[r2SCAN+rVV10] Si(110) slab with H atoms on the remaining surface sites, band of the torsion of SiH bonded to Si (mixed with the bend of H bonded to two Si; one mode per cell) at the reacting site after the step SiH3* → SiH* + H2(g) (at two bonded surface atoms (Si-SiH3 and Si-H)), cell area 1.3 nm² (remark: not checked against measurements; this method's intensities are noisy on Si and Ge, and weak ones by twofold or more; the product may have lower forms): infrared intensity (per cell, field normal to the surface) = 0.9 km/mol
[rev-vdW-DF2] hydroxyl-terminated monoclinic HfO2(-111) with 2.3 terminal and 2.3 bridged OH per nm², band of the bend of OH bonded to Hf (3 modes per cell), cell area 1.3 nm² (remark: not checked against measurements): infrared intensity (per cell, field normal to the surface) = 74 km/mol
[PBEsol] α-cristobalite SiO2(101) with 4.9 single silanols per nm², band of the bend of OH bonded to Si (the lower in wavenumber of 2 such; 2 modes per cell) at the reacting site after the step Hf-O-H* + HfCl4 → Hf-O-HfCl3* + HCl (earlier: HfCl4 binds at O-H and loses Cl as HCl, then H2O replaces the grafted group's Cl with OH, releasing HCl (three times)), 1.6 nm² cell (remark: not checked against measurements; the product may have lower forms; less sure, as it couples to atoms that were held): infrared intensity (per cell, field normal to the surface) = 66 km/mol
[PBEsol] β-Si3N4(0001) with 6.0 NH2 and 6.0 NH per nm², band of the antisymmetric N-H stretch of weakly hydrogen-bonded NH2 bonded to Si (4 modes per cell) at the reacting site before the step N-H* + Hf(MeCp)2Me(OMe) → N-Hf(MeCp)2(OMe)* + CH4, 1.5 nm² cell (remark: not checked against measurements; rough, from few k-points): infrared intensity (per cell, summed over both in-plane directions) = 140 km/mol
[PBEsol] Ge(110) slab with H atoms on the remaining surface sites, band of the scissor of PH2 bonded to Ge (one mode per cell) at the reacting site after the step PH3(g) → PH2* + H* (at two bonded surface atoms (bare Ge and bare Ge)), cell area 1.4 nm² (remark: not checked against measurements; the product may have lower forms): infrared intensity (per cell, field normal to the surface) = 0.3 km/mol
[r2SCAN+rVV10] H-covered 4H-SiC(0001), band of the Si-H stretch of SiH bonded to three C (one mode per cell) at the reacting site before the step SiH3(g) + H* → SiH4(g) (at a surface Si atom), cell area 1.0 nm² (remark: not checked against measurements): infrared intensity (per cell, field normal to the surface) = 17 km/mol
[PBEsol] NH2/H-terminated AlN(10-10) (one NH2 on each surface Al, one H on each surface N), band of the bend of NH bonded to three Al (the higher in wavenumber of 2 such; 2 modes per cell) at the reacting site before the step N-H* + HfCl4 → N-HfCl3* + HCl, cell area 0.9 nm² (remark: not checked against measurements): infrared intensity (per cell, field normal to the surface) = 0.1 km/mol